Q: What does r2SCAN+rVV10 give for Pb₄GeSn₃ (P2)?
A: The N(E) within ~0.2 eV of EF is 0.162 states/eV per atom.

Q: What does r²SCAN give for VPt (Pm-3m) (on the lattice of VRu) (remark: doubtful)?
A: The N(E) within ~0.2 eV of EF is 1.262 states/eV per atom, the mean carrier speed at the Fermi energy is 3.511 10⁵ m/s and the spin polarization around the Fermi energy is 42.18 %.

Q: What does LDA give for L12 Pt₃Pb (Pm3̄m)?
A: The N(E) within ~0.2 eV of EF is 0.309 states/eV per atom and the mean carrier speed at the Fermi energy is 2.900 10⁵ m/s.

Task: estimate the PBEsol result for HfCo₂Cu (P4/mmm).
Answer: N(E) within ~0.2 eV of EF 0.920 states/eV per atom, mean carrier speed at the Fermi energy 1.993 10⁵ m/s, spin polarization around the Fermi energy -71.13 % and maximum spin magnetic moment on a single atom 0.380 μ_B